Crystal; Symmetry; Theory; Result
LiBiCuO₃; P-1; DFT-r2SCAN; E_form -1.3 eV/atom
AlB2-type ScB2; P6/mmm; DFT-r2SCAN; "Fermi-level DOS projected onto Sc 3d orbitals (per eV per Sc atom) 0.58; Fermi-level DOS projected onto B 2p orbitals (per eV per B atom) 0.12"
Hf₃Ni; Pm-3n; DFT-r2SCAN; "real part of the dielectric function at 633 nm -8.9; ε2 at 633 nm 32"
WCr4Pt; F-43m; DFT-r2SCAN; "optical reflectivity R at 450 nm 62 %; optical reflectivity R at 550 nm 64 %; optical reflectivity R at 633 nm 63 %; optical reflectivity R at 650 nm 64 %"
Li₄ZnBr₆; Cc; r2SCAN+rVV10; electron band mass 0.38 mₑ
CoNb₃(PO₄)₆; P1; DFT-HSE06; calculated direct gap Eg^dir 3.31 eV
CrFe₆Ge; Pm-3; DFT-r2SCAN; "L* value 83; CIELAB a* 0.00; b* coordinate in CIELAB colour space 4; C* 4"
SrRh₂Cu₃; Cmcm; DFT-r2SCAN; net magnetization 0.0 μB/atom
K₄Au₃I; R-3m; DFT-r2SCAN; atomic volume 33 A^3/atom
HfNb2Pd5Pt4; I4/mmm; DFT-r2SCAN; "absolute value of the nuclear quadrupole coupling constant of niobium 29.0 MHz; highest NQR transition frequency for Nb 4.84 MHz"
La₂Mg₄PtAu; Amm2; DFT-r2SCAN; "Fermi-level DOS projected onto La 5d orbitals (per eV per La atom) 1.04; Fermi-level DOS projected onto La 4f orbitals (per eV per La atom) 0.10; Fermi-level DOS projected onto Pt 5d orbitals (per eV per Pt atom) 0.12; Fermi-level DOS projected onto Au 5d orbitals (per eV per Au atom) 0.040"
NaNbO₃; Pnma; DFT-r2SCAN; "hole effective mass along the b axis 3.4 mₑ; hole eff. mass (c direction) 4.9 mₑ; mh* along a 5.1 mₑ"